compound  symmetry  theory  result
K3Na2SnP3  No. 64  r²SCAN+rVV10  mean Bader basin volume (K) 24.0 Å³; mean Bader basin volume (Na) 9.7 Å³; mean Bader basin volume (Sn) 22.1 Å³; mean Bader basin volume (P) 43.7 Å³
KTlW2O8  No. 15  DFT (r2SCAN)  mean Bader basin volume (K) 18.5 Å³; mean Bader basin volume (Tl) 15.1 Å³; mean Bader basin volume (W) 9.1 Å³; mean Bader basin volume (O) 13.4 Å³
MgBeS2  No. 122  DFT (r2SCAN)  mean Bader basin volume (Mg) 6.3 Å³; mean Bader basin volume (Be) 2.1 Å³; mean Bader basin volume (S) 32.1 Å³
Ni2B  C2/m  DFT (r2SCAN)  mean Bader basin volume (Ni) 9.7 Å³; mean Bader basin volume (B) 6.8 Å³
MnCl3F4  No. 2  r²SCAN+rVV10  mean Bader basin volume (Mn) 6.6 Å³; mean Bader basin volume (Cl) 27.0 Å³; mean Bader basin volume (F) 14.5 Å³
Sr2NiPdAl4  No. 38  DFT (r2SCAN)  mean Bader basin volume (Sr) 20.5 Å³; mean Bader basin volume (Ni) 29.0 Å³; mean Bader basin volume (Pd) 33.5 Å³; mean Bader basin volume (Al) 17.5 Å³
Co3GeN  Cmcm  DFT (r2SCAN)  mean Bader basin volume (Co) 9.9 Å³; mean Bader basin volume (Ge) 13.7 Å³; mean Bader basin volume (N) 8.0 Å³
Sr2ScMoO6  No. 12  r²SCAN+U  mean Bader basin volume (Sr) 16.1 Å³; mean Bader basin volume (Sc) 8.1 Å³; mean Bader basin volume (Mo) 9.1 Å³; mean Bader basin volume (O) 13.3 Å³
NbMnPd6  P4/mmm  DFT (r2SCAN)  mean Bader basin volume (Nb) 12.5 Å³; mean Bader basin volume (Mn) 11.3 Å³; mean Bader basin volume (Pd) 16.2 Å³
RbHC4O4Cl6  No. 15  r²SCAN+rVV10  mean Bader basin volume (Rb) 25.3 Å³; mean Bader basin volume (H) 1.2 Å³; mean Bader basin volume (C) 5.3 Å³; mean Bader basin volume (O) 16.0 Å³; mean Bader basin volume (Cl) 28.9 Å³
ordered Rb0.5K0.5InCl4  No. 82  r²SCAN+rVV10  mean Bader basin volume (Rb) 26.5 Å³; mean Bader basin volume (K) 21.1 Å³; mean Bader basin volume (In) 16.1 Å³; mean Bader basin volume (Cl) 34.1 Å³
AgScTe2  P2/m  r²SCAN+rVV10  mean Bader basin volume (Ag) 23.3 Å³; mean Bader basin volume (Sc) 12.0 Å³; mean Bader basin volume (Te) 39.5 Å³
SrLaCuTeSe2  Cmcm  r²SCAN+rVV10  mean Bader basin volume (Sr) 20.4 Å³; mean Bader basin volume (La) 22.0 Å³; mean Bader basin volume (Cu) 15.6 Å³; mean Bader basin volume (Te) 41.2 Å³; mean Bader basin volume (Se) 36.6 Å³
Sn2P3O10  P21/m  DFT (r2SCAN)  mean Bader basin volume (Sn) 17.3 Å³; mean Bader basin volume (P) 2.9 Å³; mean Bader basin volume (O) 16.1 Å³
Sr3CoNbO7  No. 8  r²SCAN+U  mean Bader basin volume (Sr) 16.6 Å³; mean Bader basin volume (Co) 7.7 Å³; mean Bader basin volume (Nb) 8.6 Å³; mean Bader basin volume (O) 13.9 Å³
Cu2Ru3O8  C2/m  r²SCAN+U  mean Bader basin volume (Cu) 10.1 Å³; mean Bader basin volume (Ru) 10.5 Å³; mean Bader basin volume (O) 11.3 Å³
Hf2Co2Ni5  No. 12  DFT (r2SCAN)  mean Bader basin volume (Hf) 12.8 Å³; mean Bader basin volume (Co) 11.9 Å³; mean Bader basin volume (Ni) 12.7 Å³
Rb2Pt3Te4  No. 69  r²SCAN+rVV10  mean Bader basin volume (Rb) 28.9 Å³; mean Bader basin volume (Pt) 25.8 Å³; mean Bader basin volume (Te) 35.9 Å³
Ti5MnSn3  No. 193  DFT (r2SCAN)  mean Bader basin volume (Ti) 12.2 Å³; mean Bader basin volume (Mn) 17.5 Å³; mean Bader basin volume (Sn) 27.4 Å³
AgBiO2  P21/m  r²SCAN+rVV10  mean Bader basin volume (Ag) 22.9 Å³; mean Bader basin volume (Bi) 20.6 Å³; mean Bader basin volume (O) 13.0 Å³
Y3Sc4S8  No. 12  DFT (r2SCAN)  mean Bader basin volume (Y) 14.3 Å³; mean Bader basin volume (Sc) 11.1 Å³; mean Bader basin volume (S) 27.5 Å³
RbGaBr3  No. 14  r²SCAN+rVV10  mean Bader basin volume (Rb) 28.8 Å³; mean Bader basin volume (Ga) 16.0 Å³; mean Bader basin volume (Br) 42.4 Å³
RbAcMnSe3  No. 11  r²SCAN+rVV10  mean Bader basin volume (Rb) 28.9 Å³; mean Bader basin volume (Mn) 14.9 Å³; mean Bader basin volume (Ac) 26.1 Å³; mean Bader basin volume (Se) 41.4 Å³
CaMo(BO3)2  C2/c  r²SCAN+U  mean Bader basin volume (Ca) 11.9 Å³; mean Bader basin volume (Mo) 10.7 Å³; mean Bader basin volume (B) 1.5 Å³; mean Bader basin volume (O) 14.2 Å³